Calculated properties

PBEsol gives sodium calcium yttrium fluoride (NaCaYF₆) in P3, no. 143 a wavenumber of the lowest-lying optical phonon at the Brillouin zone centre (negative if imaginary) of 76.34 cm^-1, a direction-averaged optical dielectric constant of 2.432, a long-wavelength refractive index n_∞ averaged over polarisation directions of 1.560 and an extraordinary minus ordinary refractive index of 0.028.
r2SCAN+D3(BJ) predicts that lithium silver bismuth fluoride (Li₂AgBiF₆) in R3, no. 146 has a computed energy gap of 3.8 eV.